Calculated properties

formula	space group	functional	result
K3Ho2YSe6	C2/m	r²SCAN+rVV10 shifted to the HSE06 gap	refractive index at 589 nm (perpendicular to the ab plane) 2.30; refractive index at 589 nm (along a) 2.46; refractive index at 589 nm (along b) 2.46
YSc3(BO3)4	P-1	r²SCAN shifted to the HSE06 gap	refractive index at 589 nm (at 30° from b) 1.78; refractive index at 589 nm (at 9° from a) 1.84; refractive index at 589 nm (at 45° from c) 1.84
inverse spinel NiIn2S4	Imma	r²SCAN shifted to the HSE06 gap	refractive index at 589 nm (along a) 3.01; refractive index at 589 nm (along b) 3.23; refractive index at 589 nm (along c) 3.18
MgV3O8	P21/c	r²SCAN+U shifted to the HSE06 gap	refractive index at 589 nm (at 60° from c) 2.16; refractive index at 589 nm (at 30° from a) 2.18; refractive index at 589 nm (along b) 2.21
huntite-type GdCr3(BO3)4	-	r²SCAN+U shifted to the HSE06 gap	refractive index at 589 nm (across c) 1.95; refractive index at 589 nm (along c) 1.87
K3GdP2	Ibam	r²SCAN+rVV10 shifted to the HSE06 gap	refractive index at 589 nm (along a) 2.63; refractive index at 589 nm (along b) 2.73; refractive index at 589 nm (along c) 2.90
BaCaFe4O8	P-31m	r²SCAN+U shifted to the HSE06 gap	refractive index at 589 nm (across c) 2.04; refractive index at 589 nm (along c) 2.07
Mg3MnI8	R-3m	r²SCAN+U+rVV10 shifted to the HSE06 gap	refractive index at 589 nm (across c) 2.16; refractive index at 589 nm (along c) 2.11